{"formula": "Ca3La3Pd4", "sg": "#5", "case": "point defect La_Pd× (site 3 of 3), 30-atom cell", "xc": "GGA-PBEsol", "density of states within about 0.4 eV of the Fermi energy [states/eV per atom]": 0.845}
{"formula": "Li2Ba2SbBi", "sg": "P-6m2", "xc": "r²SCAN", "hole conductivity effective mass (directional harmonic mean) [m_0]": 0.254}
{"formula": "Na2NiO4Pd", "sg": "#10", "xc": "AM05", "density of states within about 0.4 eV of the Fermi energy [states/eV per atom]": 0.376, "spin polarization ratio near the Fermi energy [%]": 18.63, "maximum site-projected spin moment [μB]": 1.411}
{"formula": "CaZn3Ge2", "sg": "C2/m", "case": "(100) surface, 21.5 Å film", "xc": "HSE12s", "remark": "doubtful: it includes the strain energy of another functional's geometry", "surface energy γ [J m⁻²]": 0.90}
{"formula": "Ba2NaNi3O6", "sg": "#69", "xc": "AK13", "maximum site-projected spin moment [μB]": 0.368}
{"formula": "tantalum disulfide", "sg": "#166", "case": "point defect Cu_Ta, 1 in 8", "xc": "r2SCAN+rVV10", "density of states within about 0.4 eV of the Fermi energy [states/eV per atom]": 0.443}
{"formula": "(010) HOSeY surface", "sg": "#11", "case": "9.9 Å film", "xc": "r2SCAN+D3(BJ)", "calculated band-gap energy [eV]": 2.87}
{"formula": "Ru4Pt3", "sg": "I4/mmm", "case": "(110) surface, 9.5 Å film", "xc": "HSE06", "calculated band-gap energy [eV]": 0.00}
{"formula": "AlPd3Si4Sr2", "sg": "#115", "case": "point defect Al_i×, 30-atom cell, from the pure elements", "xc": "TM", "remark": "doubtful: it includes the strain energy of another functional's geometry", "E_form [eV]": 1.53}
{"formula": "V5GaGe2", "sg": "I4/mcm", "case": "(101) surface, 6.4 Å film", "xc": "r²SCAN", "E_vac − EF [eV]": 4.24}
{"formula": "Be4C3N8Si", "sg": "#5", "xc": "GGA-PBEsol", "average electron effective mass [m_0]": 0.40}
{"formula": "Ca3Mg7Zn4", "sg": "#12", "case": "point defect Cd_Mg (3-fold site), 1 in 21", "xc": "r²SCAN", "density of states within about 0.4 eV of the Fermi energy [states/eV per atom]": 0.515}
{"formula": "AlFe2LaO6", "sg": "#44", "xc": "r²SCAN", "atomic volume [Å^3/atom]": 11.0}
{"formula": "As3PS2Sc6", "sg": "#12", "case": "point defect S_As× (site 1 of 2), 36-atom cell", "xc": "HSE06", "density of states within about 0.4 eV of the Fermi energy [states/eV per atom]": 0.266}
{"formula": "CsVSe2", "sg": "C2/c", "xc": "PBEsol+SOC", "net spin moment [μB per atom]": 0.16}
{"formula": "(001) beryllium diphosphide surface", "sg": "#15", "case": "7.5 Å film", "xc": "HISS", "calculated Eg (direct) [eV]": 1.736}